Computed values

Crystal & Space group & Theory & Result \\
\hline
Co3VTi2 & P4/mmm & r2SCAN & field gradient Vzz (Ti) -0.41 ×10²¹ V/m²; field gradient's asymmetry (Ti) 0.00; quadrupole coupling size (Ti) 2.47 MHz; highest NQR line (Ti) 0.530 MHz; field gradient Vzz (V) -0.14 ×10²¹ V/m²; field gradient's asymmetry (V) 0.00 \\
GaRhZr6 & R-3 & r2SCAN & field gradient Vzz (Ga) -0.96 ×10²¹ V/m²; field gradient's asymmetry (Ga) 0.00; quadrupole coupling size (Ga) 3.96 MHz; highest NQR line (Ga) 1.98 MHz \\